{"formula": "Al2O3 on GaN(0001)", "case": "Ga atom (bonded to 1 O at 1.89 Å and 3 N at 1.95 to 1.96 Å; 2.3 Å from the defect's centre; 0.7 Å into the GaN from the interface at the Ga face (0001) of GaN) at interstitial H (charge +1; 2.2 Å into the GaN from the interface at the Ga face (0001) of GaN) in a stack", "xc": "HSE06 ΔSCF", "remark": "atoms' shifts narrowly missed their lab check; one small model of the interface; the glass has partly ordered", "core-level Ga 2p binding-energy shift (relative to the mean line inside the GaN without the defect) [eV]": 0.86}
{"formula": "amorphous In-Ga-Zn oxide (In:Ga:Zn = 2:3:1)", "case": "O atom (bonded to 2 In, 1 Ga and 1 Zn; 3.89 Å from the defect) at interstitial H (charge +1; as a hydroxyl; nearest metals Zn at 2.5 Å, In at 2.7 Å, Zn at 2.7 Å, In at 2.8 Å and Ga at 3.1 Å)", "xc": "DFT (r2SCAN)", "remark": "not checked against measurements; a learned potential made the glass; includes a lasting rearrangement of the glass; without the cell's charged background, about 0.2 eV higher per unit of positive charge; with the core hole its sign may differ", "initial-state O 1s binding-energy shift (relative to its element's mean in the defect-free film) [eV]": 0.12, "initial-state O 1s binding-energy shift (relative to the same atom without the defect) [eV]": -0.11}
{"formula": "fluorinated m-HfO2(-111), F areal density 18.3 × 10¹⁴ cm⁻²", "case": "top Hf atom (originally bonded to 6 F; already out on the surface, 6.3 Å from its lattice site) carrying 2 N2H4, 1.31 nm² cell of a rebuilt version of the surface", "xc": "r²SCAN+rVV10", "remark": "the surface has many rebuilt forms, and lower ones may exist; the surface is metastable, as it has a lower form", "Bader charge of the Hf atom [e]": 2.76, "total Bader charge of the ligands [e]": 0.38, "outward displacement of the Hf atom [Å]": -0.43, "length of the Hf atom's shortest bond to the surface [Å]": 2.17, "number of the Hf atom's remaining bonds to the surface": 3}
{"formula": "CH3CCHC(CH3)O* → CH3C(O)CHCCH2* + H* on Al/Cu-terminated η2-CuAl(001) (axes b < c < a)", "xc": "harmonic transition-state theory on optB88-vdW//rev-vdW-DF2", "remark": "the same calculation in rev-vdW-DF2 missed its lab check on barriers", "log10 of the forward rate constant in s⁻¹ (200 °C)": 8.3, "log10 of the forward rate constant in s⁻¹ (300 °C)": 9.1, "log10 of the forward rate constant in s⁻¹ (400 °C)": 9.7, "log10 of the backward rate constant in s⁻¹ (300 °C, per site at unit coverages)": 7.4}
{"formula": "Ir atom inserted into amorphous LaAlO3", "case": "charge q = +3, E_F − E_VBM = E_g/2, mean of the per-cell minimum-energy sites", "xc": "DFT (r2SCAN)", "remark": "not checked against measurements; a learned potential made the glass", "solution energy (against bulk Ir) [eV]": 4.18, "solution energy (against a free Ir atom) [eV]": -2.92}
{"formula": "amorphous HfO2 layer between (001)-oriented Ti3AlC electrodes", "case": "added N atom (bonded to 1 Al at 1.84 Å, 2 Hf at 2.04 to 2.10 Å and 1 Ti at 2.44 Å; 1.6 Å into the amorphous HfO2 from the electrode's outer plane) at N on O's site (1.6 Å into the amorphous HfO2 from the electrode's outer plane) in a stack", "xc": "LAK ΔSCF on r²SCAN geometries", "remark": "atoms' shifts narrowly missed their lab check; one small model of the interface; the stack's own moments are left out; the oxide's binding energies are probably too high", "core-level N 1s binding energy (from the Fermi level, calibrated to one measured line) [eV]": 396.03}
{"formula": "the aqueous equilibrium [Au(C2H3O2)(H2O)3]²⁺ ⇌ [Au(C2H3O2)(OH)(H2O)2]⁺ + H⁺", "case": "ligand, in any protonation state: acetate", "xc": "ωB97M-V/SMD//B3LYP-D4 with 12 explicit outer waters", "remark": "this method missed its lab check; the method's mean absolute error on like measurements is 1.6 log units", "pKa at 25 °C": -4.4, "standard Gibbs energy of reaction at 25 °C [kJ/mol]": -25.4}
{"formula": "reaction Ru(dmbd)(CO)3* → Ru(dmbd)(CO)2* + CO* on Ru(10-15) precovered with 11.8 H per nm²", "case": "1.69 nm² cell, dmbd: 2,3-dimethylbutadiene", "xc": "harmonic transition-state theory on r²SCAN+rVV10//rev-vdW-DF2", "remark": "the same calculation in rev-vdW-DF2 missed its lab check on clean surfaces' barriers; an adsorbed state may be short-lived; it may split as it lands; may be too fast, as any rise to the separated fragments isn't counted", "log10 of the forward rate constant in s⁻¹ (200 °C)": 9.7, "log10 of the forward rate constant in s⁻¹ (300 °C)": 10.1, "log10 of the forward rate constant in s⁻¹ (400 °C)": 10.4}
{"formula": "gaseous WI2", "case": "name: tungsten diiodide", "xc": "G0W0@ωB97X-D3(BJ)//ωB97X-D3(BJ)", "remark": "not checked against measurements", "binding energy of occupied level 7 (counted from the highest, with levels of like energy grouped) [eV]": 10.7, "binding energy of occupied level 8 (counted from the highest, with levels of like energy grouped) [eV]": 10.8, "binding energy of occupied level 9 (counted from the highest, with levels of like energy grouped) [eV]": 11.1, "binding energy of occupied level 10 (counted from the highest, with levels of like energy grouped) [eV]": 11.1, "binding energy of occupied level 11 (counted from the highest, with levels of like energy grouped) [eV]": 12.0, "binding energy of occupied level 12 (counted from the highest, with levels of like energy grouped) [eV]": 12.4}
{"formula": "amorphous Ga-Zn oxide (Ga:Zn = 1:1)", "case": "Ga atom (bonded to 4 O at 1.78 to 1.88 Å), defect-free, quenched sample 4", "xc": "HSE06 on r²SCAN geometries", "remark": "such values missed their lab check; a learned potential made the glass", "quadrupole coupling C_Q of ⁷¹Ga [MHz]": -16.8}
{"formula": "Sb_Al defect in the topmost plane of the Al-terminated (100) surface of NiAl", "xc": "RPBE on rescaled rev-vdW-DF2 geometries", "remark": "the same calculation in rev-vdW-DF2 missed its lab check on pure metals; the clean slab may be magnetic; run without spin, though it may be magnetic; metastable, as the impurity lies lower away from the site", "substitution energy (Sb taken from gaseous SbH3 minus 3/2 H2, Al returned to solid Al) [eV]": -1.23}
{"formula": "In-Ga-O in the amorphous phase (In:Ga at. ratio 2:1)", "case": "In atom (bonded to 5 O and 1 H; to 5 O without the defect; 1.88 Å from the defect) at interstitial H (charge -1; as H on metal; nearest metals Ga at 1.8 Å, In at 1.9 Å, Ga at 2.5 Å, Ga at 2.9 Å and Ga at 3.1 Å)", "xc": "HSE06 on r²SCAN geometries", "remark": "such values missed their lab check, which had only other elements; a learned potential made the glass; usually not the lowest form at this charge", "quadrupole coupling C_Q of ¹¹⁵In [MHz]": 303}